DFT results

W2VC3 (Cm) by r2SCAN+SOC => V/N 10 A^3/atom
ordered InP0.75Sb0.25 (Amm2), +0.75% biaxial strain in the (100) plane by r2SCAN => theoretical electronic band gap 0.0 eV
LiMgAs (F-43m) by r2SCAN => V/N 19 A^3/atom
CaRuCdH6 (Cm) by r2SCAN => V/N 9 A^3/atom
CsNaCdSe2 (I-4m2) by PBEsol+D3 => V/N 29 A^3/atom
α-cristobalite silica, -1% biaxial strain in the (110) plane by HSE06+BSE => electron–hole binding energy of the lowest direct excitonic state 1.306 eV, index of refraction n at a wavelength of 589 nm accounting for electron-hole attraction 1.554; vs expt.: unstrained SiO2 (cristobalite, P41212): refractive index 1.49 (at 589 nm, average index); unstrained SiO2 (α-quartz, P3121): exciton binding energy 0.6 eV (single crystal, approximate, absorption edge minus first exciton peak)
MoNiGa (Imma) by PBEsol => longitudinal wave velocity of the polycrystalline aggregate 6.283 km s⁻¹, aggregate shear-wave velocity VS 3.437 km s⁻¹, Debye temperature derived from elastic moduli 487.8 K
IrRuNi2Si2 (P4mm) by r2SCAN => spin polarization near the Fermi level -36.15 %, largest atomic spin magnetic moment 1.037 μ_B